Computed values

HSE06 predicts that Ca3Fe3N5 (space group P-1) has a calculated band gap of 2.14 eV.

r2SCAN predicts that Mg2Co3Si (space group P6_3/mmc, hexagonal) has a closest Co–Co contact distance of 2.37 Å, a Co–Si nearest-neighbor distance of 2.41 Å and a Mg–Co nearest-neighbor distance of 2.79 Å.

r2SCAN predicts that Zr3Cu (space group Cmcm, orthorhombic) has a mean atomic volume of 20.4 A^3/atom.

r2SCAN gives Ru2O3F3 (space group R-3) a shear modulus of 54.3 GPa, a tensile modulus of 132 GPa, a ν of 0.22, a crystallographic density D_x of 5.10 g/cc, a B of 78.7 GPa and a universal anisotropy factor A_U of 2.9.

HSE06 predicts that SrCa2SnBr8 (space group P2/m, monoclinic) has a calculated minimum direct energy gap of 3.99 eV, a calculated band gap including spin-orbit coupling of 3.86 eV and a calculated SOC-corrected minimum direct gap of 3.88 eV.

r2SCAN+rVV10 shifted to the HSE06 gap predicts that NaBiMgCl6 (space group P-31c, trigonal) has an absorption threshold for vertical transitions at α = 1 μm⁻¹ of 5.01 eV, a calculated optical absorption onset relative to E_g of 0.16 eV, an absorption threshold for vertical transitions at α = 10 μm⁻¹ of 5.03 eV, a coefficient of direct absorption for 589 nm light of 0.00 per μm and an ideal PCE at 0.5 μm absorber thickness (direct transitions only) of 0.0 %.

r2SCAN predicts that Sr2CeZrO6 (space group P2_1/c, monoclinic) has a ⟨V_Bader⟩(Sr) of 16.8 Å^3, a ⟨V_Bader⟩(Ce) of 15.4 Å^3, a ⟨V_Bader⟩(Zr) of 10.1 Å^3 and a ⟨V_Bader⟩(O) of 15.0 Å^3.

r2SCAN+rVV10 shifted to the HSE06 gap predicts that CsScInCl6 (space group P312) has an index of refraction at 589 nm for light polarized perpendicular to the c-axis of 2.66 and a c-axis refractive index at 589 nm of 1.78.

r2SCAN gives Ni8RuTe8 (space group Fm-3m, cubic) an incompressibility of 98 GPa.

r2SCAN predicts that Pr2Pt2In (space group P4/mbm) has a shear modulus of 32.1 GPa, a tensile modulus of 86.5 GPa, a ν of 0.35, a crystallographic density D_x of 10.8 g/cc, a B of 94.2 GPa and a universal anisotropy factor A_U of 0.71.

r2SCAN+rVV10 gives C11H9Cl2N3O5 (space group P-1) an electron m* at 5° relative to [01−1] of 12 m_e.

r2SCAN predicts that Bi2Ge3O9 (space group P63/m) has a ⟨q_Bader⟩(Bi) of 2.06 e, a ⟨q_Bader⟩(Ge) of 2.49 e and a ⟨q_Bader⟩(O) of -1.29 e.